Simulation summary

Pnma LaAsTe(101) on I-42m Cu2CdSiTe4(001) was studied in r2SCAN+rVV10, where its work of separation W_sep equals 0.459 J m⁻², its shortest film–substrate distance equals 2.56 angstrom and its interface dipole potential step ΔV equals -0.497 eV.